[HSE06] monoclinic Rb₃FeO₃ in C2/m, substitutional In impurity at the Fe site, 1 in 4: lattice constant a = 7.458 Å, lattice constant b = 11.71 Å, lattice constant c = 6.894 Å, mean distance from the doped site to its 4 nearest neighbours = 2.072 Å, change in volume per atom = 2.593 %
[r2SCAN] tetragonal BaCo₂Ge₂ in I4/mmm, substitutional Zn impurity at the Co site, 10% Zn: lattice constant a = 4.022 Å, lattice constant c = 12.29 Å, mean distance from the doped site to its 4 nearest neighbours = 2.432 Å, change in volume per atom = 1.600 %
[r2SCAN] tetragonal Ta₂MoZn in P4/mmm: lattice constant a = 3.272 Å, lattice constant c = 6.094 Å
[r2SCAN] monoclinic HfTi₅V₂N₄ in Pm, substitutional Mo impurity at the vanadium site (site 1 of 2), 25% Mo: lattice constant a = 6.874 Å, lattice constant b = 3.027 Å, lattice constant c = 7.085 Å, mean distance from the doped site to its 3 nearest neighbours = 2.130 Å, change in volume per atom = 0.723 %
[r2SCAN] orthorhombic Mg₃Ga in Pmmn: lattice constant a = 4.814 Å, lattice constant b = 6.070 Å, lattice constant c = 5.508 Å
[r2SCAN] orthorhombic CoNiB in Fdd2, substitutional Ga impurity at the Co site, 1 in 8: lattice constant a = 7.839 Å, lattice constant b = 9.359 Å, lattice constant c = 6.135 Å, mean distance from the doped site to its 4 nearest neighbours = 2.185 Å, change in volume per atom = 2.251 %
[r2SCAN] tetragonal Sc₂TiSnN in P4/mmm, substitutional As impurity at the N site, 1 in 6: lattice constant a = 4.579 Å, lattice constant c = 4.207 Å, mean distance from the doped site to its 6 nearest neighbours = 2.443 Å, change in volume per atom = 6.046 %
[r2SCAN+D3(BJ)] triclinic AuAsS₄ in P1̄, substitutional Ge impurity at the As site, 16.7% Ge: lattice constant a = 5.689 Å, lattice constant b = 7.101 Å, lattice constant c = 8.110 Å, mean distance from the doped site to its 4 nearest neighbours = 2.217 Å, change in volume per atom = -1.832 %